formula; system; method; remark; result
amorphous SiO2 film surface with an areal OH density of 4.1/nm²; "reaction O-H* + HfCp2Me2 → O-Hf(C5H5)2Me* + CH4 (HfCp2Me2 = bis(cyclopentadienyl)dimethylhafnium) at a full inhibitor layer of bis(dimethylamino)dimethylsilane (bound by SiMe2(NMe2)2 + H* → SiC4H12N* + C2H7N; 2.1 per nm²), slab cell with a surface area of 1.45 nm²"; optB88-vdW//r²SCAN+rVV10; "not checked against measurements; one patch of a glass that a learned potential made; the slab has a lower form"; "apparent activation energy relative to the separated reactants 0.48 eV; transition-state energy relative to the adsorbed state 1.62 eV; shift of the transition-state energy by the inhibitor, inhibited less uninhibited surface, each at its best site 1.53 eV; energy of the adsorbed products relative to the separated reactants -1.23 eV; net reaction energy with reactants and products at infinite separation -1.79 eV"
bare TiN(100) slab; "reaction MoO2Cl2 → MoO2Cl2* (between the inhibitors) at a full inhibitor layer of pivalic acid (bound by tBuCOOH → C5H9O2* + ½ H2; 3.9 per nm²), less one molecule per cell,, slab cell with a surface area of 1.78 nm²"; rev-vdW-DF2//r²SCAN+rVV10; "not checked against measurements; the top may be a constrained point on the way into the layer"; apparent activation energy relative to the separated reactants -0.04 eV
a-Si3N4 with 4.3 NH2/nm² and 4.3 NH/nm²; reaction SiH2I2 → SiH2I* + I*, slab cell with a surface area of 1.16 nm²; HSE06-D3(BJ)//r²SCAN+rVV10; "r2SCAN+rVV10 missed its lab check on barriers; its edge-sharing tetrahedra may be unusually reactive; one patch of a glass that a learned potential made; the slab has a lower form"; apparent activation energy relative to the separated reactants -0.35 eV
amorphous HfO2 film surface with an areal OH density of 6.7/nm²; "reaction O-H* + MoO2Cl2 → O-MoO2Cl* + HCl at a full inhibitor layer of trimethoxy(propyl)silane (bound by Si(nPr)(OMe)3 + H* → SiC5H13O2* + CH4O; 2.5 per nm²), less one molecule per cell,, slab cell with a surface area of 1.19 nm²"; ωB97M-V//r²SCAN+rVV10; "not checked against measurements; an unconfirmed saddle; one patch of a glass that a learned potential made"; "apparent activation energy relative to the separated reactants -0.53 eV; transition-state energy relative to the adsorbed state 0.99 eV; shift of the transition-state energy by the inhibitor, inhibited less uninhibited surface, each at its best site 0.56 eV"
clean Mo(110) surface; "reaction MoO2Cl2 → MoO2Cl* + Cl* at a full inhibitor layer of HCOOH (bound by HCOOH → CHO2* + ½ H2; 7.2 per nm²), slab cell with a surface area of 1.54 nm²"; optB88-vdW//r²SCAN+rVV10; "not checked against measurements; the top may be a constrained point on the way into the layer"; apparent activation energy relative to the separated reactants 0.75 eV
clean Ru(0001) surface; "reaction Hf(NMe2)4 → C8H23HfN4* + H* (by C-H scission; Hf(NMe2)4 = tetrakis(dimethylamido)hafnium) at a full inhibitor layer of benzotriazole (bound by benzotriazole → C6H5N3*; 1.9 per nm²), less one molecule per cell,, slab cell with a surface area of 1.57 nm²"; rev-vdW-DF2//r²SCAN+rVV10; not checked against measurements; "apparent activation energy relative to the separated reactants -1.61 eV; transition-state energy relative to the adsorbed state 0.35 eV; shift of the transition-state energy by the inhibitor, inhibited less uninhibited surface, each at its best site 1.23 eV; energy of the adsorbed products relative to the separated reactants -2.35 eV"
bare W(110); "reaction Mo(CO)6 → Mo(CO)5* + CO* at a full inhibitor layer of hexanethiol (bound by HexSH → C6H13S* + ½ H2; 6.1 per nm²), 1.48 nm² cell"; r²SCAN+rVV10; "not checked against measurements; other bonds change too; the inhibitors move aside, over an unknown barrier; the top may be a constrained point on the way into the layer"; "apparent activation energy relative to the separated reactants 2.44 eV; shift of the transition-state energy by the inhibitor, inhibited less uninhibited surface, each at its best site 8.04 eV"
amorphous Al2O3 film surface with an areal OH density of 7.2/nm²; "reaction O-[C2H5]* + MoO2Cl2 → O-MoO2Cl* + [C2H5]Cl at a full inhibitor layer of iodoethane (bound by EtI + H* → C2H5* + HI; 4.5 per nm²), slab cell with a surface area of 1.11 nm²"; ωB97M-V//r²SCAN+rVV10; "not checked against measurements; from a constrained structure, not a true saddle; one patch of a glass that a learned potential made; the slab has a lower form"; "apparent activation energy relative to the separated reactants 0.83 eV; transition-state energy relative to the adsorbed state 1.90 eV"
clean Cu(111) surface; "reaction Ru(EtCp)2 → C14H17Ru* + H* (by C-H scission; Ru(EtCp)2 = bis(ethylcyclopentadienyl)ruthenium) at a full inhibitor layer of 1,3-dimethylimidazol-2-ylidene (bound by IMe → C5H7N2* + ½ H2; 3.4 per nm²), slab cell with a surface area of 1.48 nm²"; rev-vdW-DF2//r²SCAN+rVV10; "not checked against measurements; an unconfirmed saddle; the inhibitors move aside, over an unknown barrier"; "apparent activation energy relative to the separated reactants 2.04 eV; transition-state energy relative to the adsorbed state 2.65 eV; shift of the transition-state energy by the inhibitor, inhibited less uninhibited surface, each at its best site 1.70 eV"
dimerized Si(100)-(2×1) surface saturated with one H atom per dimer atom; reaction Mo(C6H6)2 → Mo(C6H6)* + C6H6, slab cell with a surface area of 1.18 nm²; optB88-vdW//r²SCAN+rVV10; "r2SCAN+rVV10 missed its lab check on barriers; a lower path may exist; a structure isn't fully relaxed; other bonds change too; the saddle covers only part of the step"; apparent activation energy relative to the separated reactants 0.83 eV